First-principles data

r²SCAN predicts that TmAsO4 (space group I41/amd) (remark: 4f moments left out) has a total magnetic moment per atom of 0.0 μB per atom.

r²SCAN gives orthorhombic Ta₃NaO₈ (space group #72) a total magnetic moment per atom of 0.0 μB per atom.

r2SCAN+rVV10 predicts that hexagonal Ta₃S₄ (space group #176) has a total magnetic moment per atom of 0.0 μB per atom.

r²SCAN predicts that monoclinic Nb₇FeBa₈O₂₈ (space group #8) (remark: the magnetic order is undecided) has a total magnetic moment per atom of 0.1 μB per atom.